Crystal	Space group	Case	Functional	Remark	Result
the reaction TiCl4* → TiCl3* + Cl* on Al-terminated Al3Ti(110) precovered with 5.7 C2H5 per nm²	-	1.4 nm² cell	rev-vdW-DF2	this method missed its lab check on clean surfaces' barriers; the program warned about an electronic state; the layer rearranges into a higher form than its reference, and a lower one may exist; only an estimate, as no saddle converged; it binds differently on the clean surface	coverage-induced shift of the transition-state energy from its clean-surface value, both relative to the gas phase 2.77 eV
H interstitial near the Ge(001) interface with GeO2	-	0.3 Å inside a-GeO2 from interface 2, O coordination number 1 (q = +1) and 1 (q = -1)	hybrid DFT (HSE06)	one site in one model; a metastable level; includes a wider rearrangement of the stack; the H stays a proton, with its electrons on the stack's own atoms; this method missed its lab check	mass-weighted displacement ΔQ between charge states 0 and -1 15.9 amu^½ Å
CH3CHCH2* scission to CH2CHCH2* + H* on Si-terminated PtSi (011) (axis convention b < a < c) precovered by 15.8 Si nm⁻²	-	simulation cell of 1.58 nm² in the surface plane	harmonic transition-state theory on rev-vdW-DF2	this method missed its lab check on clean surfaces' barriers; the surface itself rearranges; the barrier may be too high, as the path starts above the reactants' lowest state; the search may have missed a lower arrangement of the layer	log10 of the rate constant of the forward reaction in s⁻¹ at 200 °C -5.4; log10 of the rate constant of the forward reaction in s⁻¹ at 300 °C -2.0; log10 of the rate constant of the forward reaction in s⁻¹ at 400 °C 0.3
orthorhombic (Pca2_1) ZrO2(001) ferroelectric capacitor with Ti-terminated TiN(111) electrodes at zero bias	-	8 cation planes thick, rock-salt TiN strained to fit the film, abrupt single-domain model, polarization counted from cubic fluorite, with 1/2 F added for each outermost cation at its top interface, polarized toward the top interface, planes counted from the interface that the polarization points away from	r²SCAN+rVV10	not checked against measurements	average cation charge from Bader analysis in cation layer 7 2.64 e; average cation charge from Bader analysis in cation layer 8 2.09 e
C	Fd-3m, no. 227	substitutional bismuth atom, charge 0, 1 unpaired e⁻, defect conc. 1E20/cm³	HSE06 (partly with r²SCAN force constants) + T-matrix and Boltzmann transport	the same calculation in r2SCAN missed its lab check; leaves out scattering by the defect's spin or reorientation; from a small supercell, whose images affect the defect strongly	average defect scattering rate of 4 THz phonons from mass contrast alone 39 ns⁻¹; average defect scattering rate of 6 THz phonons from mass contrast alone 1600 ns⁻¹; average defect scattering rate of 8 THz phonons from mass contrast alone 200 ns⁻¹; average defect scattering rate of 12 THz phonons from mass contrast alone 73 ns⁻¹; average defect scattering rate of 16 THz phonons from mass contrast alone 54 ns⁻¹; average defect scattering rate of 24 THz phonons from mass contrast alone 75 ns⁻¹
initially clean ZrN(100) after adsorption of 1.2 I atoms per nm²	-	reaction 1/2 I2(g) → I(surface), lateral cell area of 0.84 nm²	rev-vdW-DF2//r²SCAN+rVV10	not checked against measurements	mean reaction energy between zero coverage and this coverage -2.44 eV
aqueous-phase scission of the aluminum–oxygen bond in Al(OH)F(H2O)-OAl(OH)2(H2O) (a molecular model for Al2O3) by H2O2 (whose oxygen–oxygen bond stays intact)	-	3 added explicit waters, c(etchant) = 1 mol/L, via initial addition of the new group to the metal	PBE0-D3(BJ)/SMD//B3LYP-D4	this method missed its lab check; includes the metal's uptake of water; the metal may hold too few waters; forms with a further bridge, which can be much lower, were left out	G(reactant complex) − G(separated reactants) at 25 °C -19.7 kJ mol⁻¹
H2O* + Cl* → HCl* + OH* reaction on η2-phase CuAl(001) (Al/Cu-terminated, b < c < a)	-	-	harmonic transition-state theory on rev-vdW-DF2	this method missed its lab check on barriers; a lower minimum lies just before the saddle	log10 of the forward rate constant in s⁻¹ at 200 °C, per site at unit coverages 4.6; log10 of the forward rate constant in s⁻¹ at 300 °C, per site at unit coverages 6.3; log10 of the forward rate constant in s⁻¹ at 400 °C, per site at unit coverages 7.5
HF2⁻-induced cleavage of the Si-C bond of SiF3-CH2Cl in water (cluster model of an as-deposited or plasma-treated low-k film)	-	associative pathway, 3 additional explicit waters, etchant concentration 1 mol/L	ωB97M-V/SMD//B3LYP-D4	this method missed its lab check	electronic part (gas phase) of the Gibbs activation barrier at 25 °C 165.5 kJ mol⁻¹; continuum solvation term of the activation Gibbs energy ΔG‡ at 25 °C -74.7 kJ mol⁻¹; zero-point component ΔE_ZPE of the Gibbs activation energy at 25 °C -9.1 kJ mol⁻¹; finite-temperature enthalpy correction to the Gibbs free energy barrier (without ZPVE) at 25 °C -2.1 kJ mol⁻¹; ΔG‡ − ΔH‡ at 25 °C (entropic term, −TΔS‡) 6.2 kJ mol⁻¹
cobalt-doped wurtzite ZnO (16.7% of cation sites)	-	σ = 0, monodomain, single SQS configuration, Zn40Co8O48	hybrid DFT (HSE06)	not checked against measurements; an electronic state is unsure	elastic constant C11 211 GPa; elastic constant C12 122 GPa; elastic constant C13 106 GPa; elastic constant C33 216 GPa; elastic constant C44 41 GPa
O interstitial near the amorphous HfO2/amorphous In3GaZn2O8 interface	-	1.0 Å into amorphous HfO2 from interface 1, bonded to 2 Hf + 1 O + 1 Zn at charge +2 and to 1 Hf + 1 In + 1 Zn at charge -2	hybrid DFT (HSE06)	one site in one model; shallow levels aren't counted; includes a wider rearrangement of the stack; the defect moves or rebonds away from this site	stable charge state q at EF = EV (amorphous In3GaZn2O8) 2 e; q at EF = E_CBM of amorphous In3GaZn2O8 -2 e
aqueous cleavage of the Si-O bond of Si(CH3)(OH)2-OSiH3 (a cluster model of a low-k organosilicate) by water (helped by F⁻)	-	associative pathway, 3 additional explicit waters, etchant concentration 1 mol/L	ωB97M-V/SMD//B3LYP-D4	this method missed its lab check; the change with temperature is unreliable	Δ‡G at 80 °C (greatest increase from the reactants or any preceding local minimum) 98.1 kJ mol⁻¹; log10 of the Eyring rate constant per bond (s⁻¹) at 80 °C and 1 M etchant -1.6